DFT results

| formula | space group | method | volume [Å³/atom] |
|---|---|---|---|
| Nb2Ni | Fmmm | MACE-MPA-0 (machine-learned potential) | 15.7 |